Calculations on La6Sn3O2(001) (I4/mmm) (La termination above Sn) with r2SCAN yield an outward shift δz of outer La atoms with respect to mid-slab of -0.09 Å.

Calculations on Na migration by the interstitial mechanism in BeO (wurtzite, charge +1) with HSE06 (remark: this method missed its lab check) yield a ΔE_m for migration in the (0 0 1) plane of 0.57 eV.